Calculated properties

We ran r2SCAN on a neutral missing In atom (v_In) (next to 2 In and 10 Ti) in orthorhombic Ti5In3 (space group Cmmm) (32-atom cell, In-rich) and found that its energy of formation is 2.99 eV.

When a neutral Ge-on-Zn antisite (Ge_Zn) (4-fold site) in monoclinic Zn2GeSiN4 (space group Pm) (32-atom cell, from the pure elements) is calculated with optB88-vdW (remark: doubtful: it includes the strain energy of another functional's geometry), the energy of formation is 2.59 eV.

We ran r2SCAN on a neutral S vacancy (site 1 of 3) in Cs2Y2S3Te (space group P3m1) (32-atom cell, from the pure elements) and found that its energy of formation is 5.28 eV.

When neutral O at an interstitial site (O_i) in monoclinic Tl4ZrTe4 (space group C2/m) (27-atom cell, from the pure elements) is calculated with PBEsol, the energy of formation is -2.11 eV.

When a neutral Co vacancy (16-fold site) in NbCo5 (space group F-43m) (24-atom cell, Nb-rich) is calculated with PET-OMat-S (machine-learned potential), the energy of formation is 1.78 eV.

We ran HSE06 on a neutral missing Rh atom (v_Rh) (site 1 of 4) in tetragonal Ti2Rh9Cu (space group P4/mmm) (48-atom cell, from the pure elements) (remark: doubtful: it includes the strain energy of another functional's geometry) and found that its energy of formation is 2.27 eV.

We ran PBEsol on a neutral Sc-on-Ru antisite (Sc_Ru) in tetragonal Sc5RuPd4 (space group P4/mmm) (40-atom cell, from the pure elements) (remark: doubtful) and found that its energy of formation is 2.32 eV.

When a neutral S-on-Sn antisite (S_Sn) (site 2 of 4) in trigonal Sn4S3Se2Te3 (space group P3m1) (36-atom cell, from the pure elements) is calculated with r²SCAN+SOC (remark: doubtful: it includes the strain energy of another functional's geometry), the energy of formation is 1.43 eV.

When a neutral S-on-Te antisite (S_Te) (next to 6 Bi) in rhombohedral Ge2Bi2S2Te3 (space group R3m) (36-atom cell, from the pure elements) is calculated with HSE06 (remark: doubtful: it includes the strain energy of another functional's geometry), the energy of formation is -0.19 eV.

We ran PBEsol on a neutral missing O atom (v_O) (site 3 of 3) in monoclinic CaSnAs2O8 (space group C2/m) (48-atom cell, from the pure elements) and found that its energy of formation is 2.92 eV.

We ran SevenNet-0 (machine-learned potential) on a neutral missing Cu atom (v_Cu) in tetragonal Ti2MnRh2CuGa2 (space group P-4m2) (32-atom cell, from the pure elements) and found that its energy of formation is 0.02 eV.

When a neutral Te-on-Sb antisite (Te_Sb) in monoclinic Na2ScSbTe4 (space group P2/m) (32-atom cell, from the pure elements) is calculated with SCAN+rVV10 (remark: doubtful: it includes the strain energy of another functional's geometry), the energy of formation is 1.20 eV.

When a neutral Ni-on-Ir antisite in IrNi5 (space group P-62m) (36-atom cell, Ir-rich) is calculated with r2SCAN, the energy of formation is 0.21 eV.

When a neutral C vacancy (5-fold site) in Ti4Zr2C5 (space group R-3m) (33-atom cell, from the pure elements) is calculated with r²SCAN+D3(BJ)-ATM, the energy of formation is 2.62 eV.

When a neutral Se-on-Pt antisite (6-fold site) in Pt2AgSe3 (space group P-3m1) (36-atom cell, from the pure elements) is calculated with r2SCAN, the energy of formation is 1.30 eV.

When a neutral missing Zr atom (v_Zr) (next to 1 B and 5 N) in tetragonal Zr5BN4 (space group I4/m) (30-atom cell, from the pure elements) is calculated with PBEsol, the energy of formation is 4.86 eV.

We ran r2SCAN on neutral H at an interstitial site (H_i) in rhombohedral VCoSi (space group R-3m) (24-atom cell, from the pure elements) and found that its energy of formation is 0.12 eV.

We ran PBEsol on a neutral Mg vacancy in MgScAu2 (space group P63/mmc) (32-atom cell, from the pure elements) and found that its energy of formation is 1.88 eV.

When a neutral Sn-on-Y antisite (Sn_Y) in hexagonal YPd2Sn (space group P6_3/mmc) (32-atom cell, from the pure elements) is calculated with HSE06 (remark: doubtful: it includes the strain energy of another functional's geometry), the energy of formation is 1.95 eV.

We ran SCAN+rVV10 on a neutral missing Al atom (v_Al) (site 2 of 2) in orthorhombic PdAl3 (space group Pnma) (32-atom cell, Pd-rich) (remark: doubtful: it includes the strain energy of another functional's geometry) and found that its energy of formation is 0.79 eV.

We ran r2SCAN on a neutral missing As atom (v_As) (site 5 of 5) in monoclinic In7GaAs5Sb3 (space group Pm) (32-atom cell, from the pure elements) and found that its energy of formation is 2.62 eV.

We ran SCAN on a neutral Zn-on-Pd antisite (Zn_Pd) (next to 4 Cu, 6 Pd and 4 Zn) in tetragonal Pd3CuZn2 (space group P4/mmm) (24-atom cell, from the pure elements) (remark: doubtful: it includes the strain energy of another functional's geometry) and found that its energy of formation is 0.85 eV.

When a neutral missing Ir atom (v_Ir) in tetragonal Fe4IrCoSi2 (space group P-4m2) (32-atom cell, from the pure elements) is calculated with MACE-MPA-0 (machine-learned potential), the energy of formation is 1.51 eV.

When a neutral missing Rh atom (v_Rh) in tetragonal CaYRh2 (space group P4/mmm) (32-atom cell, from the pure elements) is calculated with PET-OMat-S (machine-learned potential), the energy of formation is 0.94 eV.